Calculated properties

1. orthorhombic ScPd2Ge (space group #63): DFT-r2SCAN bare plasma frequency ωpl 3.76 eV, root-mean-square Fermi velocity 4.69 ×10⁵ m/s, ρ0λ product 18.3 ×10⁻¹⁶ Ω m², lowest Drude plasma frequency 2.61 eV, ωp,max 5.15 eV, product of resistivity and electron mean free path along the most favourable axis 10.7 ×10⁻¹⁶ Ω m²
2. Rh2TiAl (space group I4/mmm): DFT-r2SCAN bare plasma frequency ωpl 4.38 eV, root-mean-square Fermi velocity 5.74 ×10⁵ m/s, ρ0λ product 14.8 ×10⁻¹⁶ Ω m², lowest Drude plasma frequency 1.65 eV, ωp,max 7.22 eV, product of resistivity and electron mean free path along the most favourable axis 5.59 ×10⁻¹⁶ Ω m²
3. orthorhombic CaLaAgSi3 (space group #69): DFT-r2SCAN bare plasma frequency ωpl 3.04 eV, root-mean-square Fermi velocity 4.38 ×10⁵ m/s, ρ0λ product 24.8 ×10⁻¹⁶ Ω m², lowest Drude plasma frequency 2.24 eV, ωp,max 3.56 eV, product of resistivity and electron mean free path along the most favourable axis 18.4 ×10⁻¹⁶ Ω m²
4. monoclinic Ni4PdCu3 (space group #13): DFT-r2SCAN bare plasma frequency ωpl 5.28 eV, root-mean-square Fermi velocity 3.78 ×10⁵ m/s, ρ0λ product 10.3 ×10⁻¹⁶ Ω m², lowest Drude plasma frequency 5.24 eV, ωp,max 5.31 eV, product of resistivity and electron mean free path along the most favourable axis 9.86 ×10⁻¹⁶ Ω m²
5. orthorhombic Y2In3Ga2 (space group #65): DFT-r2SCAN bare plasma frequency ωpl 4.60 eV, root-mean-square Fermi velocity 6.14 ×10⁵ m/s, ρ0λ product 16.4 ×10⁻¹⁶ Ω m², lowest Drude plasma frequency 3.44 eV, ωp,max 5.72 eV, product of resistivity and electron mean free path along the most favourable axis 11.7 ×10⁻¹⁶ Ω m²
6. hexagonal Sc3Sb2Te (space group #194): r2SCAN+rVV10 bare plasma frequency ωpl 2.78 eV, root-mean-square Fermi velocity 4.57 ×10⁵ m/s, ρ0λ product 29.7 ×10⁻¹⁶ Ω m², lowest Drude plasma frequency 1.09 eV, ωp,max 3.31 eV, product of resistivity and electron mean free path along the most favourable axis 21.1 ×10⁻¹⁶ Ω m²
7. trigonal BaCaCu2Zn2 (space group #164): DFT-r2SCAN bare plasma frequency ωpl 4.49 eV, root-mean-square Fermi velocity 5.82 ×10⁵ m/s, ρ0λ product 16.4 ×10⁻¹⁶ Ω m², lowest Drude plasma frequency 2.34 eV, ωp,max 5.25 eV, product of resistivity and electron mean free path along the most favourable axis 12.7 ×10⁻¹⁶ Ω m²
8. trigonal Rb6HgO2 (space group #162): r2SCAN+rVV10 bare plasma frequency ωpl 0.99 eV, root-mean-square Fermi velocity 2.16 ×10⁵ m/s, ρ0λ product 113 ×10⁻¹⁶ Ω m², lowest Drude plasma frequency 0.95 eV, ωp,max 1.02 eV, product of resistivity and electron mean free path along the most favourable axis 107 ×10⁻¹⁶ Ω m²